Simulation summary

Q: What does r2SCAN+rVV10 give for triclinic Sb1 Ta1 Te6 V1 (P-1) (remark: the magnetic order is undecided)?
A: The total magnetic moment per atom is 0.00 Bohr magnetons per atom.

Task: estimate the r2SCAN+rVV10 result for rhombohedral Al1 Ge2 Na1 Se2 (R3m).
Answer: total magnetic moment per atom 0.00 Bohr magnetons per atom

Q: What does r2SCAN+U+rVV10 give for orthorhombic O2 Sb1 Ti1 (Cmc21)?
A: The total magnetic moment per atom is 0.00 Bohr magnetons per atom.

Q: What does DFT (r2SCAN) give for tetragonal Al1 Fe2 Os1 (P4/nmm)?
A: The total magnetic moment per atom is 1.27 Bohr magnetons per atom.

Q: What does DFT (r2SCAN) give for monoclinic Al3 H1 O5 (C2)?
A: The total magnetic moment per atom is 0.00 Bohr magnetons per atom.

Task: estimate the r2SCAN+rVV10 result for monoclinic C1 Cu1 Nb1 O5 (C2/m).
Answer: total magnetic moment per atom 0.00 Bohr magnetons per atom

Q: What does DFT (r2SCAN) give for monoclinic Ce2 Mn1 Se4 (Pc)?
A: The total magnetic moment per atom is 0.00 Bohr magnetons per atom.

Task: estimate the r2SCAN+rVV10 result for orthorhombic Ge2 S6 Si1 (Fdd2).
Answer: total magnetic moment per atom 0.00 Bohr magnetons per atom